DFT results

Within r2SCAN, an antimony atom occupying a germanium lattice site (site 1 of 2) in YGe2NbO8 (I-4m2, No. 119) (1 in 6) (remark: doubtful: the run may have ended in a false, metastable or unconverged electronic or spin state) is found to have a cell spin magnetic moment of 0.111 Bohr magnetons and a largest single-site spin moment (m_max) of 0.023 Bohr magnetons.